Ga1 Mo2 O6 (P42/mnm) | DFT (r2SCAN) | computed energy gap 0.0 eV
C20H18O2N4 (P-1) | HSE06+D3 | computed energy gap 1.4 eV
NaBH4 (P42/nmc) | hybrid DFT (HSE06) | computed energy gap 7.6 eV
Mo1 O6 Tl2 (P-1) | DFT (r2SCAN) | computed energy gap 0.9 eV
baddeleyite titanium dioxide | hybrid DFT (HSE06) | computed energy gap 3.8 eV; vs expt.: TiO2 (tetragonal): band gap 3.05 eV
Mo1 Se4 (P4/mmm) | r2SCAN+rVV10 | computed energy gap 0.0 eV
Al1 In1 Sb2 (P-4m2) | G0W0 with spin-orbit coupling | computed energy gap 1.2 eV
scandium oxybromide (P213) | hybrid DFT (HSE06) | computed energy gap 5.2 eV
magnesium selenide (P-62m) | DFT (r2SCAN) | computed energy gap 0.9 eV; vs expt.: MgSe (zincblende, F-43m): band gap 4.0 eV
Ho2CrO2S4 (Immm) | r2SCAN+rVV10 (remark: 4f levels left out) | computed energy gap 0.9 eV
ZnGe2P2 (C2) | r2SCAN+rVV10 | computed energy gap 0.8 eV
Al1 Co2 Ga2 (P-3m1) | DFT (r2SCAN) | computed energy gap 0.0 eV